Calculated properties

DFT (r2SCAN) run on Li6ZnCl8 (Fm-3m) finished: magnetization M = 0.0 μB/atom
DFT (r2SCAN) run on SrCaMnO4 (I4mm) finished: magnetization M = 0.0 μB/atom
DFT (r2SCAN) run on Cr4Al (R-3m) finished: magnetization M = 0.0 μB/atom
DFT (r2SCAN) run on ScIr2Sn2 (Pmmn) finished: magnetization M = 0.0 μB/atom